First-principles data

Q: What does r²SCAN+rVV10 give for the band of the bend of CH bonded to two C (mixed with the skeletal bend at C bonded to two C and Si; the 7th highest in wavenumber of 8 such; one mode per cell) at the reacting site after the step O-H* + SiPh(OMe)3 → O-SiPh(OMe)2* + MeOH on hydroxylated α-cristobalite SiO2(101) (single silanols, 4.9 OH/nm²) (1.6 nm² cell) (remark: the product may have lower forms)?
A: The proportion of the band due to the named motion is 44 %.